| Compound | Space group | Case | Functional | Remark | Result |
|---|---|---|---|---|---|
| CmPt2 | Fd-3m | P = 3 GPa | N12 | - | magnetization M 2.30 μB per atom |
| VFeAu4 | Cmmm | - | PBEsol | doubtful | average volume per atom 15.6 Å^3/atom |